Task: estimate the r2SCAN, at 300 K with vibrations result for RhSc₃O (Cmcm, no. 63).
Answer: volume at 300 K with vibrations by r2SCAN 16.29 Å³ per atom

Q: What does r2SCAN+rVV10 give for Cu₉Ni₄Sc₁₁ (P4/mmm, no. 123)?
A: The density is 5.70 g/cm³, the energy above competing phases is 9 meV/atom, the cohesive energy is 4.61 eV/atom and the states at Fermi level is 0.63 per eV per atom.